formula  case  functional  remark  result
short-circuited WN(0001)/Hf₀.₅Zr₀.₅O₂(111)/WN(0001) capacitor with a polar Pca2_1 film and N-terminated electrodes  6 cation planes thick, ordered alloy, NiAs-type WN strained to fit the film, abrupt single-domain model, polarization counted from cubic fluorite, at the interface that the polarization points toward  r2SCAN+rVV10  not checked against measurements; an electrode reconstructed  vertical distance between the outermost film cations and the electrode's surface plane 2.13 angstrom; interface-plane rumpling on the electrode side 0.20 angstrom; net charge of the nearer electrode half by Bader partitioning, normalised to interface area -3.47 e/nm²; ⟨q_Bader⟩ of the film's outermost O atoms -1.07 e; maximum vertical offset Δz of the film's O from its outermost cations (positive toward the electrode) 0.87 angstrom
short-circuited TiN(111)/Hf₀.₅Zr₀.₅O₂(001)/TiN(111) capacitor with a polar Pca2_1 film and Ti-terminated electrodes  6 cation planes thick, ordered alloy, rock-salt TiN strained to fit the film, abrupt single-domain model, polarization counted from cubic fluorite, at the interface that the polarization points away from  r2SCAN+rVV10  not checked against measurements; the film became distorted at an interface  vertical distance between the outermost film cations and the electrode's surface plane 2.76 angstrom; interface-plane rumpling on the electrode side 0.18 angstrom; net charge of the nearer electrode half by Bader partitioning, normalised to interface area 6.07 e/nm²; ⟨q_Bader⟩ of the film's outermost O atoms -1.40 e; maximum vertical offset Δz of the film's O from its outermost cations (positive toward the electrode) 1.66 angstrom
shorted SrRuO₃(001)/PbTiO₃(001)/SrRuO₃(001) MFM stack (tetragonal P4mm ferroelectric, SrO electrode termination)  17 cation planes thick, ending in TiO2, at -3% biaxial strain, cubic perovskite SrRuO3 strained to fit the film, abrupt single-domain model, at the interface that the polarization points toward  r2SCAN+rVV10  not checked against measurements  vertical distance between the outermost film cations and the electrode's surface plane 1.97 angstrom; interface-plane rumpling on the electrode side 0.35 angstrom; net charge of the nearer electrode half by Bader partitioning, normalised to interface area -0.46 e/nm²; ⟨q_Bader⟩ of the film's outermost O atoms -1.28 e; maximum vertical offset Δz of the film's O from its outermost cations (positive toward the electrode) -0.32 angstrom
wurtzite Al₀.₆₇Sc₀.₃₃N(0001) thin-film capacitor with its top and bottom Al(111) electrodes shorted together  8 cation planes thick, ordered alloy with zigzag chains of the rarer cation, fcc Al strained to fit the film, abrupt single-domain model, with 1/3 O added for each outermost cation at its top interface, polarized away from the top interface, at the interface that the polarization points away from  r2SCAN+rVV10  not checked against measurements; an electrode reconstructed  vertical distance between the outermost film cations and the electrode's surface plane 3.08 angstrom; interface-plane rumpling on the electrode side 1.30 angstrom; net charge of the nearer electrode half by Bader partitioning, normalised to interface area 11.05 e/nm²; ⟨q_Bader⟩ of the film's outermost N atoms -2.23 e; ⟨q_Bader⟩ of the film's outermost O atoms -1.76 e; maximum vertical offset Δz of the film's N from its outermost cations (positive toward the electrode) 0.67 angstrom